First-principles data

* monoclinic hafnium dioxide, phosphorus replacing hafnium, charge -1, P relaxed off the site: HSE06 (partly with r²SCAN force constants) + T-matrix (remark: not checked against measurements; the defect's scattering is probably a little low; a charged defect's resonance can depend on the cell's size; the host's anharmonic force constants fit less well than usual) lowest-lying phonon scattering resonance frequency, phase-shift derived, sharp or broad 4.5 THz